Task: estimate the MACE-MPA-0 (machine-learned potential) result for Fe$_{2}$ZnGaAl$_{2}$ in Amm2, orthorhombic.
Answer: energy of mixing from FeGaAl and FeZnAl in the I4mm structure -11.01 meV/atom

Task: estimate the DFT (PBEsol) result for Fe$_{4}$Zn$_{3}$GaAl$_{4}$ in Imm2, orthorhombic.
Answer: energy of mixing from FeGaAl and FeZnAl in the I4mm structure -0.300 meV/atom